First-principles data

formula & functional & remark & log10 of the rate constant in s⁻¹ (300 °C, in 100 Pa of N2) \\
\hline
gas-phase reaction Ti(N(CH3)2)4 → TiH(N(CH3)2)3 + CH3NCH2 & transition-state theory on ωB97M-V//PBE0-D3(BJ) with Lindemann falloff & this method missed its lab check on main-group rates & -5.2 \\